| formula | method | Mg RMS displacement per axis at 0 K [Å] | F RMS displacement per axis at 0 K [Å] |
|---|---|---|---|
| pyrite-type MgF$_{2}$ | DFT-r2SCAN | 0.051 | 0.058 |